Simulation summary

Q: What does r2SCAN+U give for RbAg₄Cu₃F₁₂ (Im3̄)?
A: The average atomic basin volume of rubidium from Bader analysis is 24.4 Å³, the average atomic basin volume of silver from Bader analysis is 17.5 Å³, the average atomic basin volume of copper from Bader analysis is 11.5 Å³ and the average atomic basin volume of fluorine from Bader analysis is 13.6 Å³.

Task: estimate the r2SCAN+rVV10 result for La₈SiSe₄S₃ (R3̄m).
Answer: average atomic basin volume of lanthanum from Bader analysis 23.2 Å³, average atomic basin volume of silicon from Bader analysis 33.9 Å³, average atomic basin volume of selenium from Bader analysis 33.2 Å³ and average atomic basin volume of sulfur from Bader analysis 28.6 Å³

Q: What does r²SCAN give for Ni₃GeSe₅ (P2/m)?
A: The average atomic basin volume of nickel from Bader analysis is 11.6 Å³, the average atomic basin volume of germanium from Bader analysis is 17.9 Å³ and the average atomic basin volume of selenium from Bader analysis is 21.5 Å³.

Task: estimate the r²SCAN result for LiGdO₂ (Pnma).
Answer: average atomic basin volume of lithium from Bader analysis 3.1 Å³, average atomic basin volume of gadolinium from Bader analysis 14.8 Å³ and average atomic basin volume of oxygen from Bader analysis 16.9 Å³

Task: estimate the r2SCAN+U result for Ba₄CuRe₂O₁₂ (C2/m).
Answer: average atomic basin volume of barium from Bader analysis 21.5 Å³, average atomic basin volume of copper from Bader analysis 9.2 Å³, average atomic basin volume of rhenium from Bader analysis 8.5 Å³ and average atomic basin volume of oxygen from Bader analysis 12.6 Å³

Task: estimate the r²SCAN result for La₃CS₂ (C2/c).
Answer: average atomic basin volume of lanthanum from Bader analysis 22.3 Å³, average atomic basin volume of carbon from Bader analysis 22.9 Å³ and average atomic basin volume of sulfur from Bader analysis 28.3 Å³

Q: What does r2SCAN+rVV10 give for C6H10Br4FeN2 (P21/m)?
A: The average atomic basin volume of nitrogen from Bader analysis is 13.6 Å³, the average atomic basin volume of hydrogen from Bader analysis is 5.6 Å³, the average atomic basin volume of iron from Bader analysis is 12.6 Å³, the average atomic basin volume of carbon from Bader analysis is 9.1 Å³ and the average atomic basin volume of bromine from Bader analysis is 38.2 Å³.

Task: estimate the r²SCAN result for TaVB (Pnma).
Answer: average atomic basin volume of tantalum from Bader analysis 13.9 Å³, average atomic basin volume of vanadium from Bader analysis 10.1 Å³ and average atomic basin volume of boron from Bader analysis 11.9 Å³

Task: estimate the r²SCAN result for Hf₃Al₇ (C2/m).
Answer: average atomic basin volume of hafnium from Bader analysis 17.2 Å³ and average atomic basin volume of aluminum from Bader analysis 17.3 Å³

Q: What does r2SCAN+rVV10 give for Sr2Ca3Sb4 (P21/c)?
A: The average atomic basin volume of strontium from Bader analysis is 21.3 Å³, the average atomic basin volume of calcium from Bader analysis is 15.4 Å³ and the average atomic basin volume of antimony from Bader analysis is 49.3 Å³.

Q: What does r²SCAN give for Ca₂FePt₄Ge₃ (P4̄m2)?
A: The average atomic basin volume of calcium from Bader analysis is 13.3 Å³, the average atomic basin volume of iron from Bader analysis is 12.6 Å³, the average atomic basin volume of platinum from Bader analysis is 24.0 Å³ and the average atomic basin volume of germanium from Bader analysis is 16.1 Å³.

Task: estimate the r2SCAN+rVV10 result for Mg₃InBi (Cmcm).
Answer: average atomic basin volume of magnesium from Bader analysis 9.2 Å³, average atomic basin volume of indium from Bader analysis 42.8 Å³ and average atomic basin volume of bismuth from Bader analysis 49.8 Å³

Q: What does r²SCAN give for LiMgSbO₄ (Imma)?
A: The average atomic basin volume of lithium from Bader analysis is 3.4 Å³, the average atomic basin volume of magnesium from Bader analysis is 4.6 Å³, the average atomic basin volume of antimony from Bader analysis is 9.2 Å³ and the average atomic basin volume of oxygen from Bader analysis is 15.5 Å³.

Task: estimate the r²SCAN result for VCrNi14 (P4/mmm).
Answer: average atomic basin volume of vanadium from Bader analysis 9.0 Å³, average atomic basin volume of chromium from Bader analysis 9.5 Å³ and average atomic basin volume of nickel from Bader analysis 10.9 Å³

Task: estimate the r2SCAN+U result for NaCuNiF₆ (P3̄1c).
Answer: average atomic basin volume of sodium from Bader analysis 8.3 Å³, average atomic basin volume of copper from Bader analysis 7.0 Å³, average atomic basin volume of nickel from Bader analysis 8.8 Å³ and average atomic basin volume of fluorine from Bader analysis 14.3 Å³

Task: estimate the r²SCAN result for SrOsF6 (P-1).
Answer: average atomic basin volume of strontium from Bader analysis 16.6 Å³, average atomic basin volume of osmium from Bader analysis 11.9 Å³ and average atomic basin volume of fluorine from Bader analysis 12.6 Å³

Task: estimate the r²SCAN result for NiSnGe (F4̄3m).
Answer: average atomic basin volume of nickel from Bader analysis 14.0 Å³, average atomic basin volume of tin from Bader analysis 20.2 Å³ and average atomic basin volume of germanium from Bader analysis 19.0 Å³

Task: estimate the r²SCAN result for LaPt₄ZnAl₂ (R3̄m).
Answer: average atomic basin volume of lanthanum from Bader analysis 21.4 Å³, average atomic basin volume of platinum from Bader analysis 24.5 Å³, average atomic basin volume of zinc from Bader analysis 9.5 Å³ and average atomic basin volume of aluminum from Bader analysis 6.1 Å³

Task: estimate the r²SCAN result for KLiAgPS4 (I-4).
Answer: average atomic basin volume of potassium from Bader analysis 19.8 Å³, average atomic basin volume of lithium from Bader analysis 4.0 Å³, average atomic basin volume of silver from Bader analysis 22.6 Å³, average atomic basin volume of phosphorus from Bader analysis 10.3 Å³ and average atomic basin volume of sulfur from Bader analysis 29.8 Å³

Q: What does r2SCAN+rVV10 give for RbGeIBr2 (P21/m)?
A: The average atomic basin volume of rubidium from Bader analysis is 28.5 Å³, the average atomic basin volume of germanium from Bader analysis is 23.3 Å³, the average atomic basin volume of iodine from Bader analysis is 49.5 Å³ and the average atomic basin volume of bromine from Bader analysis is 38.7 Å³.

Q: What does r2SCAN+U give for CuFe₂H₂As₂O₁₀ (P1̄)?
A: The average atomic basin volume of copper from Bader analysis is 9.3 Å³, the average atomic basin volume of iron from Bader analysis is 8.0 Å³, the average atomic basin volume of hydrogen from Bader analysis is 1.8 Å³, the average atomic basin volume of arsenic from Bader analysis is 7.8 Å³ and the average atomic basin volume of oxygen from Bader analysis is 14.3 Å³.

Q: What does r²SCAN give for LuCu₆O₈I (Fm3̄m)?
A: The average atomic basin volume of lutetium from Bader analysis is 10.9 Å³, the average atomic basin volume of copper from Bader analysis is 10.0 Å³, the average atomic basin volume of iodine from Bader analysis is 35.1 Å³ and the average atomic basin volume of oxygen from Bader analysis is 11.1 Å³.

Task: estimate the r²SCAN result for YBiPuO₂ (I4mm).
Answer: average atomic basin volume of yttrium from Bader analysis 14.5 Å³, average atomic basin volume of bismuth from Bader analysis 42.4 Å³, average atomic basin volume of plutonium from Bader analysis 20.0 Å³ and average atomic basin volume of oxygen from Bader analysis 12.8 Å³

Q: What does r2SCAN+U give for V₂O₃F (C2)?
A: The average atomic basin volume of vanadium from Bader analysis is 7.4 Å³, the average atomic basin volume of oxygen from Bader analysis is 12.1 Å³ and the average atomic basin volume of fluorine from Bader analysis is 11.6 Å³.